Computed values

Calculations on a regular O atom (as a self-trapping site) near the interface of amorphous Al2O3 on amorphous InGa3Zn2O8 (1.9 Å into the amorphous Al2O3 from interface 2, at a site bonded to 2 Al, Fermi level at the VBM of amorphous InGa3Zn2O8) with HSE06 (remark: one site in one model; not checked against measurements) yield an E_f(+2) vs. as-built neutral site of -1.62 eV, an E_f(+1) vs. as-built neutral site of -0.86 eV and an E_f(0) vs. as-built neutral site of 0.00 eV.
Calculations on a regular As-As bond near the interface of Al2O3 on As-terminated GaAs(001) (1.0 Å into the GaAs from interface 1, the upper As-terminated (001) face of GaAs against Al2O3, at a site bonded to 1 As + 2 Ga, Fermi level at the VBM of GaAs) with HISS (remark: one site in one model; not checked against measurements) yield an E_f(0) vs. as-built neutral site of -0.02 eV and an E_f(-1) vs. as-built neutral site of 1.70 eV.
With HSE06, we obtain for a regular O atom (as a self-trapping site) near the interface of amorphous HfO2 on amorphous InGaZn4O7 (3.7 Å into the amorphous HfO2 from interface 1, at a site bonded to 2 Hf, Fermi level at the VBM of amorphous InGaZn4O7) (remark: one site in one model; not checked against measurements) an E_f(+2) vs. as-built neutral site of -2.28 eV, an E_f(+1) vs. as-built neutral site of -1.10 eV and an E_f(0) vs. as-built neutral site of 0.00 eV.